Simulation summary

r²SCAN predicts that RuTi$_{2}$O$_{6}$ (P312) (ε$_{biax}$ = -0.75% in the (0001) plane) has an ε$_{⊥}$ (normal to the (0001) plane) of 0.865 %.
HSE predicts that Ga3AlN3P (R3m) (-1.5% biaxial strain in the (0001) plane) has an ε$_{⊥}$ (normal to the (0001) plane) of 0.708 %.
r²SCAN gives Zr$_{2}$Ti$_{5}$C$_{3}$N$_{4}$ (R3m) (ε$_{biax}$ = +2.4% in the (0001) plane) an ε$_{⊥}$ (normal to the (0001) plane) of -1.373 %.
GGA-PBEsol predicts that CoNi$_{5}$ (P$\bar{6}$2m) (ε$_{biax}$ = +2% in the (0001) plane) has an ε$_{⊥}$ (normal to the (0001) plane) of -1.367 %.